Compound, Symmetry, Case, Theory, Remark, Result
FeSbTe (001), P21/c, 17.6 Å thick layer, PBEsol, -, average nearest-neighbor distance 2.472 angstrom; film thickness measured between the outermost atomic centers 15.73 angstrom; separation of the closest pair of atoms 2.389 angstrom
CoLa2Ba (11-20), R-3m, 6.0 Å thick layer, r2SCAN, -, average nearest-neighbor distance 2.837 angstrom; film thickness measured between the outermost atomic centers 5.381 angstrom; separation of the closest pair of atoms 2.207 angstrom
FeHfB4 (010), Cmmm, 9.0 Å thick layer, r2SCAN, -, average nearest-neighbor distance 1.914 angstrom; film thickness measured between the outermost atomic centers 7.731 angstrom; separation of the closest pair of atoms 1.708 angstrom
strontium molybdate(VI), Cmcm, "(100)-oriented surface, 11.4 Å thick layer", HSE06, -, average nearest-neighbor distance 1.877 angstrom; film thickness measured between the outermost atomic centers 10.25 angstrom; separation of the closest pair of atoms 1.725 angstrom
Ir2Ni, I4/mmm, "(001) surface, 5.4 Å film", r2SCAN, -, average nearest-neighbor distance 2.550 angstrom; film thickness measured between the outermost atomic centers 3.385 angstrom; separation of the closest pair of atoms 2.550 angstrom
Zr2TaSe5Te, Cm, "sheet, 1 layer", r²SCAN+D3(BJ), -, average nearest-neighbor distance 2.659 angstrom; thickness excluding van der Waals radii 3.492 angstrom; cell length a 3.708 angstrom; b lattice parameter 19.31 angstrom
VNiGe, P21/m, "(010) surface, 10.1 Å film", r2SCAN, -, average nearest-neighbor distance 2.380 angstrom; film thickness measured between the outermost atomic centers 8.342 angstrom; separation of the closest pair of atoms 2.332 angstrom
alpha-titanium(III) chloride, -, "nanosheet, 2 layers thick", r²SCAN+D3(BJ), "doubtful: the cells may be in different spin or electronic states, so their differences needn't come from the stated change", average nearest-neighbor distance 2.417 angstrom
Pt3Fe2V, -, "(110)-oriented slab, ~8 Å thick ({110} of the parent tetragonal lattice), outermost Fe replaced by Os", PBEsol, doubtful, average nearest-neighbor distance 2.587 angstrom; thickness excluding van der Waals radii 5.870 angstrom; distance from a substituent to the closest unsubstituted atom of the slab 2.540 angstrom
Hg5Mn2, -, "(100)-oriented slab, roughly 10 Å in thickness, outermost Hg sites occupied by Cd", PBEsol, -, average nearest-neighbor distance 2.809 angstrom; thickness excluding van der Waals radii 9.029 angstrom; distance from a substituent to the closest unsubstituted atom of the slab 2.785 angstrom
BaSrMgAs2, Cmc21, "(110) surface, 13.1 Å film", HSE06, -, average nearest-neighbor distance 2.817 angstrom; film thickness measured between the outermost atomic centers 12.52 angstrom; separation of the closest pair of atoms 2.584 angstrom
CrRu2Zn, P4/mmm, "(110) surface, 8.1 Å film", r2SCAN, -, average nearest-neighbor distance 2.455 angstrom; film thickness measured between the outermost atomic centers 6.640 angstrom; separation of the closest pair of atoms 2.321 angstrom
Ge2SbSe3, P21/m, "nanosheet, 2 layers thick", r²SCAN+rVV10, -, average nearest-neighbor distance 2.530 angstrom; thickness excluding van der Waals radii 11.45 angstrom; mean interlayer distance 6.301 angstrom
Zn2Ca2SrSi2 (11-20), R-3m, 10.4 Å thick layer, r2SCAN, -, average nearest-neighbor distance 2.683 angstrom; film thickness measured between the outermost atomic centers 8.738 angstrom; separation of the closest pair of atoms 2.337 angstrom
Ga8Cu3Pd2 (010), Cmmm, 12.3 Å thick layer, r2SCAN, -, average nearest-neighbor distance 2.493 angstrom; film thickness measured between the outermost atomic centers 11.77 angstrom; separation of the closest pair of atoms 2.422 angstrom
VTe3, P21/m, "nanosheet, thickness 1 layer", rev-vdW-DF2, -, average nearest-neighbor distance 2.745 angstrom; thickness excluding van der Waals radii 6.681 angstrom; cell length a 3.537 angstrom; b lattice parameter 6.134 angstrom
Pd4WV (110), P4/mmm, 5.8 Å thick layer, r2SCAN, -, average nearest-neighbor distance 2.603 angstrom; film thickness measured between the outermost atomic centers 4.060 angstrom; separation of the closest pair of atoms 2.521 angstrom
ZnZr2Mg2 (001), I4/mmm, 10.3 Å thick layer, r2SCAN, -, average nearest-neighbor distance 2.972 angstrom; film thickness measured between the outermost atomic centers 7.926 angstrom; separation of the closest pair of atoms 2.889 angstrom
CuHfSc (110), I4mm, 6.7 Å thick layer, r2SCAN, -, average nearest-neighbor distance 2.693 angstrom; film thickness measured between the outermost atomic centers 4.653 angstrom; separation of the closest pair of atoms 2.624 angstrom
AgMgCl3 (11-20), R-3, 9.7 Å thick layer, r2SCAN, -, average nearest-neighbor distance 2.459 angstrom; film thickness measured between the outermost atomic centers 9.330 angstrom; separation of the closest pair of atoms 2.349 angstrom
NiHfGe (010), Pnma, 7.7 Å thick layer, r2SCAN, -, average nearest-neighbor distance 2.435 angstrom; film thickness measured between the outermost atomic centers 6.209 angstrom; separation of the closest pair of atoms 2.328 angstrom
MoNbTaP3 (010), Amm2, 9.8 Å thick layer, r2SCAN, -, average nearest-neighbor distance 2.480 angstrom; film thickness measured between the outermost atomic centers 8.727 angstrom; separation of the closest pair of atoms 2.389 angstrom
Al2AuBaGe (100), I4mm, 8.9 Å thick layer, r2SCAN, -, average nearest-neighbor distance 2.747 angstrom; film thickness measured between the outermost atomic centers 6.933 angstrom; separation of the closest pair of atoms 2.534 angstrom
AlZr2Si2 (010), C2/c, 10.4 Å thick layer, r2SCAN, -, average nearest-neighbor distance 2.569 angstrom; film thickness measured between the outermost atomic centers 9.194 angstrom; separation of the closest pair of atoms 2.386 angstrom
NiCo3 (0001), P63/mmc, 7.9 Å thick layer, PBEsol, -, average nearest-neighbor distance 2.389 angstrom; film thickness measured between the outermost atomic centers 5.937 angstrom; separation of the closest pair of atoms 2.377 angstrom
YSc2Pd3, P4/mmm, "(110) surface, 7.1 Å film", r2SCAN, -, average nearest-neighbor distance 2.769 angstrom; film thickness measured between the outermost atomic centers 5.100 angstrom; separation of the closest pair of atoms 2.667 angstrom
Ti3Ru2, P4/mmm, "(110) surface, 8.6 Å film", r2SCAN, -, average nearest-neighbor distance 2.572 angstrom; film thickness measured between the outermost atomic centers 6.511 angstrom; separation of the closest pair of atoms 2.516 angstrom
AgAlO2, I-42d, "(110) surface, 7.0 Å film", HSE06, -, average nearest-neighbor distance 1.830 angstrom; film thickness measured between the outermost atomic centers 6.191 angstrom; separation of the closest pair of atoms 1.674 angstrom
Ga2RuCa (100), Pnma, 3.7 Å thick layer, r2SCAN, -, average nearest-neighbor distance 2.551 angstrom; film thickness measured between the outermost atomic centers 2.853 angstrom; separation of the closest pair of atoms 2.390 angstrom
GaZnNO (010), Pmc21, 11.2 Å thick layer, HSE06, -, average nearest-neighbor distance 1.896 angstrom; film thickness measured between the outermost atomic centers 9.235 angstrom; separation of the closest pair of atoms 1.842 angstrom
NbSe5, Cmcm, "sheet, 1 layer", r²SCAN+D3(BJ), -, average nearest-neighbor distance 2.509 angstrom; thickness excluding van der Waals radii 4.799 angstrom; cell length a 3.515 angstrom; b lattice parameter 12.50 angstrom
ZnAu4 (10-11), R-3m, 5.0 Å thick layer, r2SCAN, -, average nearest-neighbor distance 2.637 angstrom; film thickness measured between the outermost atomic centers 3.658 angstrom; separation of the closest pair of atoms 2.545 angstrom